Calculated properties

| Compound | System | Method | Remark | O K-edge XAS onset energy averaged over 36 sites (at a cross section of 0.25 Mb, broadened by 1 eV, aligned to the experimental ZnO peak) [eV] | Minimum O K-edge absorption onset over 36 sites (cross-section threshold 0.25 Mb, 1 eV broadening, calibrated to the measured ZnO peak) [eV] | Highest O K-edge XAS onset energy among 36 sites (at a cross section of 0.25 Mb, broadened by 1 eV, aligned to the experimental ZnO peak) [eV] | 1σ dispersion in the onset position of the oxygen K absorption edge over 36 sites [eV] | Onset energy of oxygen K-shell absorption (0.25 Mb crossing, 1 eV spectral broadening, calibrated with the measured ZnO peak, average of the 5 atoms with bonds to 1 Ga and 1 Zn) [eV] | Photon energy at which the O K-edge absorption cross-section rises to 0.25 Mb (mean of the 4 sites where the absorber is bonded to 2 In, 1 eV broadening, calibrated on the experimental ZnO peak) [eV] |
|---|---|---|---|---|---|---|---|---|---|
| amorphous InGaZnO4 with a low mass density of 5.24 g cm⁻³ | hydroxyl's O at interstitial H (charge +1) | LAK with a full core hole on r2SCAN geometries | such values missed their lab check; a learned potential made the glass; some sites aren't minima in HSE06; some sites include a lasting rearrangement of the glass | 533.42 | 532.70 | 534.27 | 0.41 | 533.77 | 532.92 |